sodium calcium antimonide (NaCaSb) [No. 216] (type: ZrBeSi) was studied in derived from the RPA on a second structure type (on r2SCAN's orbitals), where its absolute energy difference with respect to the ZrBeSi-type polymorph in the random-phase approximation equals 6 meV atom⁻¹.